{"compound": "bare, unpassivated (001) surface of the C54 polymorph of TiSi2", "system": "surface Ti atom (bonded to 8 Si, and to Cl and Mo of the adsorbate; level with the adsorbate-free surface's top heavy atom) beside intact adsorbed MoO2Cl2, adsorption density 0.64 nm⁻²", "method": "PBEsol ΔSCF on r2SCAN+rVV10 geometries", "remark": "its lab check passed, but had no case like this; the thin slab distorts; the surface is metastable, as it has a lower form; partly dissociated, with a bond stretched by over 18%; at best metastable, as a reacted form is lower", "titanium 2p3/2 core-electron binding energy shift (ΔCEBE) from the same level in the substrate [eV]": 0.58}
{"compound": "bare TiN(100)", "system": "surface Ti atom (bonded to 5 N, and to Cl of the adsorbate; 0.1 Å above the adsorbate-free surface's top heavy atom; one of 2 alike) beside the adsorbed product of the step HfCl3* → HfCl2* + Cl* (earlier: HfCl4 dissociates at its bond to Cl), coverage 0.86 per nm²", "method": "PBEsol ΔSCF on r2SCAN+rVV10 geometries", "remark": "its lab check passed, but had no case like this; the product may have lower forms", "titanium 2p3/2 core-electron binding energy shift (ΔCEBE) from the same level in the substrate [eV]": 0.47}
{"compound": "bare rutile TiO2(110)", "system": "surface Ti atom (bonded to 5 O, and to Cl of the adsorbate; 1.4 Å below the adsorbate-free surface's top heavy atom; one of 3 alike) beside the adsorbed product of the step HfCl4 → HfCl3* + Cl*, coverage 0.87 per nm²", "method": "r2SCAN ΔSCF on r2SCAN+rVV10 geometries", "remark": "its lab check passed, but had no case like this; the product may have lower forms; less sure, as electrons probably drifted into a level that the hole pulls down; less sure for a transition metal in a compound", "titanium 2p3/2 core-electron binding energy shift (ΔCEBE) from the same level in the substrate [eV]": 0.14, "final-state contribution to the Ti 2p3/2 core-level shift relative to the substrate peak [eV]": -0.03}